First-principles data

- Ge8SSe2Te5 (Pm, monoclinic), neutral S-on-Se antisite (6-fold site), 32 atoms per supercell: GLLB-SC calculated largest gap near E_F 0.751 eV, calculated E_LUMO − E_HOMO 0.751 eV
- stannite Cu2CdSiTe4, Ta on the Cd site, 20% Ta-doped: r²SCAN cell length a 6.129 Å, c lattice constant 11.89 Å, mean dopant-site bond length (CN = 4) 2.699 Å, lattice volume change on a per-atom basis -0.267 %
- (110)-oriented K3Sb2 surface (C2/c, monoclinic), 12.9 Å thick film: r²SCAN+rVV10 workfunction 2.50 eV
- CsKIn2I4 (P2/m, monoclinic), neutral In vacancy defect (site 2 of 2), 32 atoms per supercell: DD-RSH-CAM (remark: doubtful: the k-mesh, or the interpolation on it, may be too coarse) calculated largest gap near E_F 2.696 eV
- (100)-oriented SrTe2 surface (I4/mcm, tetragonal), 13.8 Å thick film: N12-SX electron affinity 3.27 eV
- Sr2GeO4 (Fddd), (010) surface, 13.0 Å film: HSE06 surface energy γ 0.97 J/m2
- CoRu3Ni4Si4 (Pm, monoclinic): MACE-MPA-0 (machine-learned potential) average volume per atom 11.7 A^3/atom
- WMo2S4Te2 (Cm, monoclinic), sheet, number of layers: 2: r²SCAN+D3(BJ) directionally averaged hole effective mass (harmonic mean) 1.721 m_e
- Rb2AgCl7 (C2/m, monoclinic): PBEsol average volume per atom 29.3 A^3/atom
- HfVS4 (P-3m1), Ti substituting for V, 1 in 6: rVV10 (remark: doubtful: the cell isn't fully relaxed) density of states N(E) averaged over approximately E_F ± 0.4 eV 0.389 states/eV per atom, spin polarization around the Fermi energy 79.46 %, total spin magnetic moment of the cell 5.08 μ_B, highest spin magnetic moment among all atomic sites 1.150 μ_B
- Cd4ZnSSe4 (R3m), (11-20) surface, 8.4 Å film: HSE06 calculated direct band gap 2.375 eV
- La2Cu8AlIn (Immm, orthorhombic): r²SCAN theoretical density 7.630 g cm⁻³, average nearest-neighbor distance 2.614 Å, cell length a 5.220 Å, unit-cell edge length b 8.460 Å, c lattice constant 9.146 Å, mean interatomic distance between indium and its 8 nearest neighbouring atoms 2.699 Å